- amorphous SiO2 with 4.1 F per nm², reaction MoOCl4 → MoOCl3* + Cl*, 1.45 nm² cell: r²SCAN+rVV10 (remark: one patch of a glass that a learned potential made; the slab has a lower form) Bader net atomic charge of the reacting Si at the saddle point 3.25 e, Bader net atomic charge of the reacting O at the saddle point -1.46 e, Bader net atomic charge of the reacting Mo at the saddle point 2.42 e, Bader net atomic charge of the reacting Cl at the saddle point -0.61 e